DFT results

Task: estimate the PBEsol result for diffusion of the interstitial B along the Σ9 (221)[1-10] symmetric tilt grain boundary in CsCl-type NiAl (remark: not checked against measurements; some host atoms leave their sites in the lowest form).
Answer: segregation energy from the same defect in bulk NiAl (negative if bound) -1.93 eV